Computed values

Compound  Symmetry  System  Theory  Remark  Result
diffusion of the Ni vacancy along the coincidence interface of NiAl(110) with O-terminated α-quartz SiO2(0001)  -  coincidence-site match of 15:8 surface cells, θ = 30°, SiO2 strain 2.9%, 0.8%  r2SCAN meta-GGA  this method missed its lab check; an idealized interface  segregation energy from the same defect in bulk NiAl (negative if bound) -1.12 eV
wurtzite GaN  P63mc  Mn on Ga's site next to interstitial Be, charge +2, spin 2, about Cs symmetry, nucleus: Ga with 4 N at 1.92 to 1.95 Å, 3.24 Å from the atom with the most spin, mean of 2 alike  r2SCAN on HSE06 geometries  the isotropic part lacks core polarization; in a test radical the isotropic part was over 25% off the all-electron value  isotropic ⁶⁹Ga hyperfine coupling a 18.7 MHz; axial ⁶⁹Ga hyperfine coupling b (A∥ = a + 2b) 1.18 MHz